Calculated properties

compound & space group & system & method & remark & result \\
\hline
non-crystalline In-Zn oxide of metal composition In:Zn = 1:5 & - & O atom (bonded to 3 In and 1 Zn; to 2 In and 1 Zn without the defect; 2.89 Å from the defect) at interstitial H (charge +1; as a hydroxyl; nearest metals Zn at 2.4 Å, Zn at 2.4 Å, Zn at 2.5 Å, In at 2.7 Å and Zn at 2.7 Å) & r2SCAN & not checked against measurements; a learned potential made the glass; without the cell's charged background, about 0.2 eV higher per unit of positive charge; with the core hole its sign may differ & initial-state contribution to the O 1s binding energy shift from the average over O atoms in the defect-free film -0.05 eV; O 1s binding energy shift in the initial-state approximation, relative to the same atom without the defect 0.35 eV \\
HCOO(ad) on a Rh(111) slab preloaded with 1.9 acac ligands per nm² & - & 1.57 nm² cell, acac: acetylacetonate & rev-vdW-DF2 & - & net QTAIM charge on the adsorbate -0.55 e; change in surface work function after adsorption -0.06 eV; highest adsorbate normal-mode frequency (harmonic approximation) 2922 cm-1 \\
cubic diamond (carbon) & - & $\mathrm{Tc_{C}}$ defect, charge 0, spin 1/2, about D2d symmetry, nucleus: Tc with 12 C at 1.83 to 2.59 Å, part of the defect and with the most spin & r2SCAN on HSE06 geometries & not checked against measurements & quadrupole coupling constant C$_Q$ of ⁹⁹Tc -42.4 MHz \\
NbB2 & P6/mmm & Cr migration by the vacancy mechanism, on Nb's site, paired with a vacancy of Nb & optB86b-vdW on r2SCAN geometries & not checked against measurements; activation energies built on it missed their lab check & migration barrier within the (001) plane 5.16 eV; upper bound on the barrier to 3D long-range migration, E$_m$ 8.11 eV; highest transition-state energy among the impurity hops, referenced to the ground-state impurity–vacancy complex 2.94 eV \\
CH3OH adsorbed on Ru(10-15) precovered with 1.2 dmpd per nm² & - & 1.69 nm² cell, dmpd: 2,4-dimethylpentadienyl & rev-vdW-DF2 & - & net QTAIM charge on the adsorbate -0.02 e; change in surface work function after adsorption -0.18 eV; highest adsorbate normal-mode frequency (harmonic approximation) 3211 cm-1 \\
CH$_3$CHI adsorbed on Cl-precovered Ir(111) with 7.8 Cl atoms per nm² & - & 1.03 nm² surface supercell & rev-vdW-DF2 & the search may have missed a lower arrangement of the layer & net QTAIM charge on the adsorbate 0.20 e; change in surface work function after adsorption -0.61 eV; highest adsorbate normal-mode frequency (harmonic approximation) 3041 cm-1 \\
sapphire (aluminum oxide) & - & $\mathrm{Y_{Al}}$-$\mathrm{La_{Al}}$ pair, ground-state configuration in each charge state & DD-r2SCAN & the supercell may bias an open shell's anisotropy; not checked against measurements & lowest eigenvalue of the elastic dipole tensor in charge state +1, with the Fermi level at the VBM (positive for lattice expansion) 37.7 eV; middle of the three eigenvalues of the elastic dipole P, charge state q = +1, Fermi level pinned at the VBM, P > 0 for expansion 54.8 eV; highest elastic dipole principal value for the defect with charge +1, Fermi level at the top of the valence band (expansion positive) 62.7 eV \\
rearranged form of bare monoclinic ZrO2(001), after replacing 0.9 O per nm² by S & - & surface unit cell of 1.07 nm² & rev-vdW-DF2//r2SCAN+rVV10 & - & E$_{vac}$(modified) − E$_{vac}$(unmodified), each relative to the potential deep in the slab 0.10 eV \\
aqueous Al(OH)$_2$(H$_2$O)-AsH$_2$ + H$_3$PO$_4$ reaction (Al–As cleavage, AlAs cluster model) & - & 3 additional explicit water molecules, 1 M etchant, pathway in which the metal first binds the incoming group & LC-ωPBE-D3(BJ)/SMD//B3LYP-D4 & this method missed its lab check; includes the metal's uptake of water; the metal may hold too few waters & free energy of the pre-reaction complex with respect to the isolated reactants at 25 °C -20.4 kJ mol⁻¹; free energy of the Al–O bond-forming transition state TS1 relative to the isolated reactants at 25 °C 7.9 kJ mol⁻¹; Gibbs energy change at 25 °C from the separated reactants to the first intermediate (bond uncleaved, metal bearing a new group other than water) 2.1 kJ mol⁻¹; ΔG‡ of TS2 (2 H transfers) measured from the separated reactants at 25 °C 2.8 kJ mol⁻¹; relative Gibbs energy ΔG of INT2 (bond uncleaved, incoming non-water group bound to the metal, 25 °C, separated reactants as zero) -52.9 kJ mol⁻¹; free energy of the H-transfer transition state TS3 relative to the isolated reactants at 25 °C -8.4 kJ mol⁻¹ \\
alpha-beryllium oxide & - & $\mathrm{Fe_{i}}$ defect & HSE06 & the guest may have taken a host atom's site & distance between Fe and its nearest neighbor O in the +3 charge state 1.77 Å; distance between Fe and its nearest neighbor O in the +2 charge state 1.85 Å; distance between Fe and its nearest neighbor O in the 0 charge state 1.91 Å \\
non-crystalline In-Ga oxide of metal composition In:Ga = 1:5 & - & O atom (bonded to 3 Ga at 1.81 to 1.93 Å), non-defective cell, melt-quench realization 4 & HSE06 on r2SCAN geometries & such values missed their lab check; a learned potential made the glass & ¹⁷O QCC (C_Q) 4.48 MHz \\
Si(100)-(2×1), with one NH2 and one H on each dimer, and every NH2 on the same side of the row & - & Xe atom (no bond to the surface) of reacted XeF2 (split into Xe (with no bond to the surface) and 2 × F (on Si)), coverage 0.85 per nm² & PBEsol ΔSCF on r2SCAN+rVV10 geometries & not checked against measurements; other products may be lower & Xe 3d5/2 core-level shift with respect to Xe bound to 2 F atoms in gaseous XeF$_2$ -4.41 eV \\
one Re adatom on free-standing monolayer h-BN carrying a single Stone-Wales defect & - & - & HSE06+rVV10 on r2SCAN+rVV10 geometries & the same calculation in r2SCAN+rVV10 missed its lab check; a site away from the opening is lower & E$_{sheet}$ + E$_{free}$ atom − E$_{sheet}$+atom at the most stable site 2.35 eV; ΔE$_{min}$ (ref. adatom on pristine sheet) -2.14 eV \\
near-interface Si dangling bond (3 × N back bonds) with SH added, Si$_3$N$_4$ on polar GaN faces & - & 1.0 Å deep in a-Si$_3$N$_4$ on N-face GaN (000$\bar{1}$), interface 2 & HSE06 & one site in one model & total spin magnetisation in charge state +1 1 Bohr magnetons; largest atomic Hirshfeld spin population, on N, charge state +1 0.48 Bohr magnetons \\
non-crystalline Ga-Zn oxide of metal composition Ga:Zn = 5:1 & - & no defects introduced & LAK ΔSCF on r2SCAN geometries & such values missed their lab check; a learned potential made the glass & change in the mean binding-energy difference O 1s minus Ga 2p relative to crystalline β-Ga$_2$O$_3$, mean over 8 quenched samples -0.07 eV; change in the average O 1s minus Ga 2p core-level binding-energy separation with respect to crystalline β-Ga$_2$O$_3$, lowest value among 8 quenched samples -0.13 eV; highest value over 8 quenched samples of the change in the mean O 1s less Ga 2p binding-energy difference relative to crystalline β-Ga$_2$O$_3$ -0.01 eV; 1σ spread of the change in the mean binding energy difference (O 1s − Ga 2p) across 8 quenched samples 0.05 eV; change in the mean O 1s − Zn 2p binding-energy difference relative to crystalline ZnO, mean over 8 quenched samples 0.00 eV; change in the mean O 1s − Zn 2p binding-energy difference relative to crystalline ZnO, lowest of 8 quenched samples -0.18 eV \\
homogeneous gas reaction in which SiBr$_4$ and In(CH$_3$)$_3$ swap ligands to yield SiBr$_3$CH$_3$ and In(CH$_3$)$_2$Br & - & - & transition-state theory with Eckart tunneling on PW6B95-D3(BJ)//ωB97X-D3(BJ) & not checked against measurements & log10 k$_{HPL}$ at 100 °C (k in cm³/molecule/s) -28.4; log10 k$_{HPL}$ at 200 °C (k in cm³/molecule/s) -25.7; log10 k$_{HPL}$ at 300 °C (k in cm³/molecule/s) -23.9; log10 k$_{HPL}$ at 400 °C (k in cm³/molecule/s) -22.6 \\